PBEsol run on Ga3Cu8Ca3 (No. 2), neutral Cu antisite on the Ga site (CuGa) (4-fold site), 28-atom supercell, referenced to the pure elements finished: formation energy = 0.7 eV
r2SCAN run on ordered Cd0.875Zn0.125S0.25Se0.75 (No. 6), substitutional Ag on the Cd site (AgCd) (site 4 of 7), on 1 of 14 sublattice sites finished: lattice constant a = 7.389 Å, lattice constant b = 4.208 Å, lattice constant c = 14.06 Å, mean distance from the doped site to its 4 nearest neighbours = 2.623 Å, change in volume per atom = -0.599 %
r2SCAN run on Al6Cu2NiPt (No. 8) finished: lattice constant a = 12.23 Å, lattice constant b = 4.138 Å, lattice constant c = 7.180 Å
r2SCAN run on Ni2VTiSi4 (No. 139) finished: lattice constant a = 5.305 Å, lattice constant c = 6.890 Å, density = 5.627 g/cm³, mean distance to the nearest neighbour = 2.546 Å, mean distance from Si to its 12 nearest neighbours = 2.582 Å
WC run on GaReSi (No. 129), (110) surface, film 6.7 angstroms in thickness finished: work function = 4.4 eV
optB86b-vdW run on CaOF (No. 12), substitutional N on the O site (NO), N doping level: 25% finished: net spin moment of the cell = 1 μB, largest spin moment on one atom = 0.434 μB
PBEsol run on KRhF6 (R-3m), (11-20) surface, 7.5 Å film finished: density of states within about 0.2 eV of the Fermi level = 0.931 states/eV per atom, spin polarisation near the Fermi level = -100 %, largest spin moment on one atom = 0.920 μB
HSE06 run on InZr2N (No. 194), substitutional Sc on the Zr site (ScZr), on 1 of 16 sublattice sites finished: density of states within about 0.4 eV of the Fermi level = 0.316 states/eV per atom
r2SCAN run on HfPd6Al (P4/mmm), Ag substituting for Pd (next to 4 Hf and 8 Pd), 1 in 24 finished: substitution energy = 0.8 eV
r2SCAN run on CoIn6Bi2 (P-62m), (10-10) surface, 6.9 Å film finished: work function = 4.3 eV
PBEsol run on CdPb4S5 (No. 71), (010) surface, film 11.7 angstroms in thickness finished: surface energy = 0.2 J/m2
SevenNet-l3i5 (machine-learned potential) run on Au4Ti (No. 87) finished: elastic constant C44 = 18.28 GPa, Poisson's ratio (Hill average) = 0.439, longitudinal speed of sound in a polycrystal = 3.208 km/s, transverse speed of sound in a polycrystal = 1.061 km/s, elastic Debye temperature = 138.4 K
rMS-RPBEl run on W2Cr3 (No. 12) (remark: doubtful: it includes the strain energy of another functional's geometry) finished: formation energy = 0.2 eV/atom
r2SCAN run on AuSr2N (No. 11), (110) surface, film 8.9 angstroms in thickness finished: electron affinity = 1.8 eV
HSE06 run on KPF6 (No. 148), (11-20) surface, film 14.6 angstroms in thickness finished: electron affinity = 1.3 eV
PET-OMAD-S (machine-learned potential) run on AgCu3Pd6Sb2 (No. 8) finished: bulk modulus = 150 GPa